formula  case  theory  remark  smallest bond length between N of the adsorbate and Co of the surface [angstrom]  smallest bond length between N of the adsorbate and Al of the surface [angstrom]
N adsorbed on the Al/Co-terminated (110) surface of CoAl with 14.3 preadsorbed O atoms per nm²  lateral cell area: 0.91 nm²  rev-vdW-DF2  the surface itself rearranges; the layer rearranges into a lower form than its reference; an adsorbed state may be short-lived; may include a further rebuilding of the surface; the layer is metastable  1.79  2.01